At the r2SCAN level, tetragonal Ag₃CuPd₁₂ (P4/mmm, no. 123) shows a lattice constant a of 3.926 Å and a lattice constant c of 15.68 Å.
According to r2SCAN, hexagonal SbSc₂Te(11-20) surface (P6₃/mmc, no. 194) (thickness t = 10.2 Å) has a computed band gap of 0.00 eV.
At the HSE06 level, Ca3Y3AsP2S3 (Cm) shows a bulk modulus of 68 GPa.
According to GAM, orthorhombic Ba₄CuPt₇ (Cmm2, no. 35) (two dopants in close proximity) has a density of states within about 0.4 eV of the Fermi level of 0.434 states/eV per atom.
According to PBEsol, Sb substituting for Si in orthorhombic ZnSiN2 (Pna21) (1 in 8) has a net spin moment of the cell of 0.926 μB and a largest spin moment on one atom of 0.172 μB.
At the HSE06 level, a film, in (001) orientation, of Co₃Ni₂Pt (ca. 10 Å thick) (remark: doubtful: the run may have ended in a false, metastable or unconverged electronic or spin state) shows a work function of 4.33 eV.
According to HSEsol, a Ge_C center (site 2 of 3) in monoclinic C₅Ta₂Zr₄ (C2/m, no. 12) (substitution level 1/15) has a density of states within about 0.4 eV of the Fermi level of 0.239 states/eV per atom.
According to r²SCAN+rVV10, a B dopant on a Cu site in chalcopyrite CuAlSe$_{2}$ (I$\bar{4}$2d) (1 in every 8 substituted) (remark: doubtful: it includes the strain energy of another functional's geometry) has a substitution energy of 4.53 eV.
According to PBEsol, monoclinic IrNi₂PtSc₂ (C2/m, no. 12) has a transverse speed of sound in a polycrystal of 2.678 km/s and an elastic Debye temperature of 363.0 K.
At the r²SCAN+D4 level, hexagonal BiK₂Rb(11-20) surface (P-6m2, no. 187) (thickness t = 12.4 Å) shows an ionization energy of 2.57 eV.
At the r2SCAN level, a Mn_Cu center in 3R β-CCuNS (R3m, no. 160) (substitution level 1/8) shows a net spin moment of the cell of 4 μB and a largest spin moment on one atom of 3.698 μB.
At the r2SCAN level, monoclinic AgAu₃Ca₂S₈Si₂ (P2, no. 3) shows a computed band gap of 1.34 eV.
At the r²SCAN+D4 level, a neutral Sb_Ga center (site 2 of 4) in monoclinic AlGa₄InSb₆ (Pm, no. 6) (24 atoms per supercell, pure elements as reference) (remark: doubtful: it includes the strain energy of another functional's geometry) shows a formation energy of 1.81 eV.
According to r2SCAN, the (010) surface of Ag3Al5 (Cm) (4.4 Å film) has a mean distance to the nearest neighbour of 2.614 Å, a distance between the film's outermost nuclei of 2.908 Å and a shortest distance between two atoms of 2.539 Å.
At the BEEF-vdW level, a neutral Krᵢ center in hexagonal BrCl₂Rb (P6₃/mmc, no. 194) (32 atoms per supercell, pure elements as reference) (remark: doubtful: it includes the strain energy of another functional's geometry) shows a formation energy of -0.09 eV.
According to PBEsol, a film, in (10-11) orientation, of FeSn (≈8 Å thick, Sn → Ge substitution at the outermost Sn sites) has a mean distance to the nearest neighbour of 2.485 Å, a height between the outermost atoms of 8.041 Å and a distance from a replaced site to the nearest atom of the rest of the film of 2.367 Å.
At the PBEsol+DMFT level, a Zn_Ge center in tetragonal FeGe₂ (I4/mcm, no. 140) (substitution level 1/16) shows a largest lasting moment of a d shell in the paramagnet of 0.996 μB and a largest instantaneous moment of a d shell of 1.924 μB.
According to PBEsol, a neutral V_Sn center (9-fold site) in tetragonal PdSn₃Sr (I4mm, no. 107) (cell size N_atoms = 25) has a density of states within about 0.4 eV of the Fermi level of 0.372 states/eV per atom.
At the LDA level, tetragonal AuGe₂Zr₂ (P4/mbm, no. 127) shows a density of states within about 0.2 eV of the Fermi level of 0.372 states/eV per atom, a shear modulus (Hill average) of 69.54 GPa, a Young's modulus (Hill average) of 180.9 GPa, an elastic constant C11 of 204.7 GPa, an elastic constant C12 of 130.1 GPa and an elastic constant C13 of 119.9 GPa.
According to HSE06, orthorhombic BaCaCdSb₂(1 0 0) surface (Cmc2₁, no. 36) (thickness t = 4.7 Å) has a computed band gap of 1.34 eV.
At the LAK level, hexagonal CGe₃Mo₅ (P6₃/mcm, no. 193) shows a density of states within about 0.4 eV of the Fermi level of 0.661 states/eV per atom.
At the HSE06 level, SrAl (R-3m) shows a computed band gap of 0.00 eV.
At the r2SCAN level, an Au_Ge center in ilmenite-type GeO₃Zn (R-3, no. 148) (substitution level 1/8) shows a net spin moment of the cell of 1 μB and a largest spin moment on one atom of 0.370 μB.
According to PBEsol, an As_S center (next to 1 Mg and 3 Zn) in monoclinic MgS₂SeZn₂ (Cm, no. 8) (substitution level 1/12) has a net spin moment of the cell of 1 μB and a largest spin moment on one atom of 0.279 μB.
According to r2SCAN, a Sb_Si center in cubic Co₇Si (Fm-3m, no. 225) (substitution level 1/4) (remark: doubtful) has a net spin moment of the cell of 47.05 μB.
According to HISS, a neutral Ta-on-Ti antisite in Ti2TaSi6 (C222) (36-atom cell) has a density of states within about 0.4 eV of the Fermi level of 0.208 states/eV per atom.
According to r2SCAN, tetragonal CuGa₃La(1 0 0) surface (I4mm, no. 107) (thickness t = 4.2 Å) (remark: doubtful) has a density of states within about 0.2 eV of the Fermi level of 0.393 states/eV per atom.
According to LDA, a Cl_Te center (site 1 of 6) in monoclinic Cd₄HgMgTe₆ (Cm, no. 8) (substitution level 1/18) has a computed widest gap near the Fermi level of 0.349 eV and a computed gap between filled and empty levels of 0.000 eV.
At the PBEsol level, tetragonal InNbTa(1 0 0) surface (I4mm, no. 107) (thickness t = 8.7 Å) shows a surface energy of 2.41 J/m2.
According to OFR2, an In_Pb center in beta-LiPb (substitution level 1/16) has a density of states within about 0.4 eV of the Fermi level of 0.357 states/eV per atom.
At the PET-OMat-S (machine-learned potential) level, tetragonal Cr₂Rh₃ (I4/mmm, no. 139) shows a volume of 13.2 Å³/atom.
According to PBEsol, hexagonal Mg₃YZn₃ (P6₃/m, no. 176) has a density of states within about 0.4 eV of the Fermi level of 0.405 states/eV per atom.